Calculated properties

| Formula | System | Method | Remark | Forward barrier Ea,fwd, referenced to the adsorbed reactant [eV] |
|---|---|---|---|---|
| reaction Ru(Me-amd)2(CO)2* → Ru(CH3NC(CH3)NCH2)(Me-amd)(CO)2* + H* on Ru(10-15) precovered with 5.9 CO per nm² | 1.69 nm² cell, Me-amd: N,N'-dimethylacetamidinate | RPBE//rev-vdW-DF2 | the reactant is unbound in this method, so this means little | 0.77 |